First-principles data

With r²SCAN, we obtain for GaLa2Rh4Sn3 [P-4m2] a lattice parameter a of 4.451 Å and a c of 10.68 Å.